Simulation summary

Q: What does r2SCAN+rVV10 give for initially bare Cu(100), after adsorbing 11.8 N per nm² (1.01 nm² cell) (remark: from a provisional projection; the slab may be too thin)?
A: The average ICOHP of the N-Cu bonds for added N coordinated to 5 Cu is -3.16 eV and the mean BO(N–Cu) by ICOBI, added N bonded to 5 Cu is 0.38.